Within PBEsol on HSE06 geometries, an In vacancy with added 2 H (charge -1; 2.0 Å into the amorphous In3GaZn2O8 from the interface; nearest its centre are H at 1.2 Å, H at 1.3 Å and O at 1.9 Å) in a stack of a-Al2O3 on a-In3GaZn2O8 (remark: atoms' shifts narrowly missed their lab check; one small model of the interface) is found to have an initial-state contribution to the defect-induced In 3d binding-energy shift of an atom 3.0 Å from the defect's center of -0.24 eV, an initial-state contribution to the defect-induced In 3d binding-energy shift of an atom 3.1 Å from the defect's center of -0.41 eV, an initial-state contribution to the defect-induced In 3d binding-energy shift of an atom 3.3 Å from the defect's center of -0.03 eV, an initial-state contribution to the defect-induced Al 2p binding-energy shift of an atom 3.4 Å from the defect's center of -0.09 eV, an initial-state contribution to the defect-induced In 3d binding-energy shift of an atom 3.5 Å from the defect's center of -0.42 eV and a defect-induced ΔEB(Zn 2p) (initial state, one atom 3.5 Å from the defect center, lower of 2 distinct values there) of -0.26 eV.